According to LDA, TaWAl6 (space group C2/m) has a density of states within about 0.2 eV of the Fermi level of 0.405 states/eV per atom.